We ran r2SCAN with HSE06 band edges on the Hf$_{3}$Bi/a-HfO$_{2}$ interface (remark: a learned potential made the glass; doubtful) and found that its barrier height Φ$_{Bp}$ is 4.48 eV.